Calculated properties

Calculations on an adlayer of atomic O on Rh(111) (1.01 nm² cell) with harmonic free energies on r²SCAN+rVV10//rev-vdW-DF2 (remark: rough, and ignores reactions; a lower bound, as no denser layer was counted) yield an equilibrium adsorbate coverage at 200 °C, p(O2) = 10 Pa of 15.9 per nm².